Calculated properties

Sn₃SeTe₂ (P-3m1)
functional: PBEsol
lattice constant a: 4.356 Å
cell length c: 10.67 Å

MgPbO₂ (100) (P4/nmm), 4.8 Å film
functional: PBE
electron work function: 4.2 eV